First-principles data

PET-OMAD-S (machine-learned potential) predicts that Sr2Ca2Mg (I4/mmm) has a GH of 8.67 GPa, an isotropic Young's modulus in the Voigt–Reuss–Hill (VRH) scheme of 22.11 GPa, a second-order elastic constant C11 of 27.60 GPa, a second-order elastic constant C12 of 7.73 GPa, a second-order elastic constant C13 of 14.58 GPa and a second-order elastic constant C33 of 18.39 GPa.
HSE06 predicts that the (001) surface plane of Ti2Ga (Cmcm, orthorhombic) (4.5 Å slab) has a calculated electronic band gap of 0.00 eV.
PBEsol+D3(BJ) gives In substituting for Ag in Ag2O3 (Fdd2) (8.33% In) (remark: doubtful: it relaxed to a cell whose proportions differ from the given one's by over 8%) a calculated largest spacing between adjacent energy levels near the Fermi level of 0.244 eV and a calculated HOMO-LUMO gap of 0.244 eV.
r²SCAN gives a neutral interstitial oxygen atom (O(i)) in AuCu2Sn3 (P-3m1, trigonal) (36-atom cell, chemical potentials of the pure elements) a ΔEf of -0.69 eV.
r²SCAN-L gives ordered Cs0.25K0.25Rb0.5CaAs (I4mm, tetragonal) (remark: doubtful: it includes the strain energy of another functional's geometry) a formation enthalpy of -0.99 eV atom⁻¹.
PBEsol gives chlorine at the tellurium position (ClTe) in Cu3NbS2Te2 (Cmm2, orthorhombic) (substitution level 1/8) a cell spin magnetic moment of 0.984 Bohr magnetons and a largest local magnetic moment (spin contribution) of 0.374 Bohr magnetons.
PBEsol predicts that a neutral missing aluminum atom (VAl) in Ag3GaAl2 (Pmmn, orthorhombic) (24-site supercell) has a DOS within ~0.4 eV of EF of 0.285 states/eV per atom.
PBEsol predicts that Fe2Co5Ni5 (C2/m, monoclinic) has a DOS within ~0.4 eV of EF of 1.054 states/eV per atom, an electron spin polarization in an energy window around EF of -56.37 % and a largest local magnetic moment (spin contribution) of 2.665 Bohr magnetons.